DFT results

1. cubic GaAs, fluorine interstitial: r²SCAN Q_Bader(F), q = +1 -0.75 e, Q_Bader(F), q = -1 -0.85 e